Simulation summary

Hg1 S2 Se2 W2 in P3̄m1 was studied in HSE06 hybrid DFT, where its computed energy gap equals 0.36 eV. Se3 Zn1 Zr1 in P3̄m1 was studied in evGW0, where its computed energy gap equals 1.88 eV. Within HSE06 hybrid DFT, SrTiV2O8 in C2/m is found to have a computed energy gap of 3.82 eV. Within HSE06 hybrid DFT, Cu1 K1 La2 Mo4 O16 in P1 is found to have a computed energy gap of 2.81 eV. Within HSE06 hybrid DFT, Ir1 Se8 Ti4 in P3̄m1 is found to have a computed energy gap of 0.00 eV. Within r2SCAN meta-GGA, SrCa2Ti2O7 in Cmc21 is found to have a computed energy gap of 2.55 eV. Within HSE06 hybrid DFT, B1 O4 V1 in I4̄ is found to have a computed energy gap of 4.59 eV. Within DD-r2SCANH, Na2Ti3O7 in P21/m is found to have a computed energy gap of 5.89 eV. In the lab, it shows an optical gap of 3.7 eV (pristine, undoped, UV-vis diffuse reflectance). Within HSE06 hybrid DFT, Ba2 O7 Ra2 in C2/m is found to have a computed energy gap of 4.14 eV. Within HSE06 hybrid DFT, Cu2 Ga2 Ge1 S8 Si1 in C2 is found to have a computed energy gap of 2.97 eV. Within HSE06 hybrid DFT, Ca1 O3 Sr2 in P3̄m1 is found to have a computed energy gap of 4.85 eV. Within r2SCAN meta-GGA, Ta4W5 in I4/mmm is found to have a computed energy gap of 0.00 eV. Within GGA-PBEsol, B1 Li12 Na3 O48 Sc1 V15 in P1 is found to have a computed energy gap of 2.33 eV. Within DD-r2SCANH with spin-orbit coupling, Hf2 N5 Y1 Zr1 in Cmcm is found to have a computed energy gap of 1.14 eV. Within HSE06 hybrid DFT, NaSiNS in Pca21 is found to have a computed energy gap of 4.79 eV. Within r2SCAN meta-GGA, K1 Nb2 O6 Rb1 in P4/mmm is found to have a computed energy gap of 2.17 eV.